Au3Cu [Pm-3m] (+2% biaxial strain in the (110) plane, other dimensions held) was studied in r²SCAN, where its energy relative to the unstrained structure equals 12.05 meV atom⁻¹ and its average in-plane stress (tensile positive) equals 5.751 GPa.
PdSi2 [No. 140] was studied in HSEsol (remark: without LO-TO splitting), where its ω_max(Γ) equals 409 1/cm.
CdHg2ZnTe4 [Amm2] was studied in BEEF-vdW, where its volume equals 35.9 Å³/atom.
Within GFN1-xTB (tight binding), Sn7Ge4Si [No. 156] (+2.4% biaxial (0001) strain at constant perpendicular cell length) is found to have an energy relative to the unstrained structure of 11.96 meV atom⁻¹ and an average in-plane stress (tensile positive) of 2.727 GPa.
Within DFT-LDA, ordered MoS0.5Se1.5 [No. 2] (remark: doubtful: it includes the strain energy of another functional's geometry) is found to have a formation energy from the elements of -0.68 eV/atom.
ordered Cd0.4Hg0.6Te [No. 160] (-3% biaxial (0001) strain at constant perpendicular cell length) was studied in r²SCAN, where its lowest optical-branch frequency at the BZ center (negative for an imaginary mode) equals 14.35 1/cm.
Within HSE, InGa5P6 [No. 156] is found to have a calculated electronic band gap of 1.72 eV.
Within r2SCAN+D4, SbI3Br2Cl6 [No. 2] (external pressure of 3 GPa) is found to have a calculated electronic band gap of 1.16 eV.
ordered Na2Al0.5In0.5I3 [No. 12] was studied in r2SCAN+SOC, where its reciprocal of the direction-averaged inverse hole effective mass equals 0.509 m0 and its excess enthalpy over a mechanical mixture of Immm Na2AlI3 and Immm Na2InI3 equals 0.596 meV atom⁻¹.
Within GGA-PBEsol, titanium dioxide [No. 33] (ε_[010] = +1%, uniaxial) is found to have a lattice constant a of 5.867 Å, a cell length b of 8.417 Å, a cell length c of 5.867 Å, a mass density of 1.831 g/cm3, a mean NN distance of 1.805 Å and a shortest O nearest-neighbour distance of 1.805 Å. As measured, unstrained TiO2 (tetragonal) has a density of 4.24 g/cm³ (X-ray).
Within GGA-PBEsol, NbNi3 [No. 59] (biaxially strained by -0.8% in the (010) plane) is found to have a DOS within ~0.2 eV of EF of 0.656 states/eV per atom, an energy relative to the unstrained structure of 2.066 meV atom⁻¹ and an average in-plane stress (tensile positive) of -3.510 GPa.
ordered Ba0.5Sr0.5CaSn [No. 31] was studied in SevenNet-l3i5+D3(BJ) (machine-learned potential), where its volume equals 35.5 Å³/atom.